Simulation summary

At the GGA-PBEsol level, L21 AlCu2Mn shows a magnetic moment of 0.86 Bohr magnetons per atom. Measurements on it find a saturation moment per atom of 1.02 μB (printed as average moment per Mn atom).
According to PET-MAD-S 1.6 (machine-learned potential), Hf2Ta3C5 in C2/m has a lowest zone-centre optic mode frequency (negative when imaginary) of 98.02 cm^-1.
According to PET-MAD-S 1.6 (machine-learned potential), Ba2F3N3Ti2 in Cm has a mean atomic volume of 14.5 Å^3/atom.
At the r2SCAN meta-GGA level, Cu2LiNaSe2 in P4mm (uniaxial strain ∥ [001]: +1.5%) shows a calculated direct band gap of 0.876 eV.
According to GGA-PBEsol, B2 cobalt monosilicide has a lattice parameter a of 2.752 Å, a theoretical density of 6.934 g/cc and an avg. NN distance r_NN of 2.383 Å. Measurements on CoSi (B20, P213) find a density of 6.5 g/cm³.
At the GGA-PBEsol level, zirconium disulfide (ZrS2) in Fm-3m shows a mean atomic volume of 19.9 Å^3/atom.
At the GGA-PBE level, CZTS (Cu2ZnSnS4) in Pmn2_1 shows a theoretical density of 4.459 g/cc, an avg. NN distance r_NN of 2.339 Å, a lattice parameter a of 7.693 Å, a lattice parameter b of 6.686 Å, a unit-cell edge length c of 6.363 Å and a minimum Sn–neighbor distance d_min of 2.459 Å. Experimentally, Cu2ZnSnS4 (tetragonal) has a density of 4.49 g/cm³ (directly measured).
At the GGA-PBEsol level, indium niobate (InNbO4) in Cmmm ((001) in-plane biaxial strain of +1%) shows an electron band mass of 0.58 m₀.
At the GGA-PBEsol level, a two-dimensional (2D) nanosheet of aluminum monosulfide (AlS) (remark: without LO-TO splitting) shows an ω_max(Γ) of 497 cm^-1.
At the PET-MAD-S 1.6 (machine-learned potential) level, Ag2GeMgTe4 in I-4 ((001) in-plane biaxial strain of -0.8%) shows a mean atomic volume of 31.8 Å^3/atom.
According to AM05, Al2Ni in P-3m1 has a calculated E_gap of 0.00 eV.
According to PBE+rVV10L, MnNi2Zn in Pmmm (+3% shear deformation between [010] and [100]) has a magnetic moment of 1.08 Bohr magnetons per atom.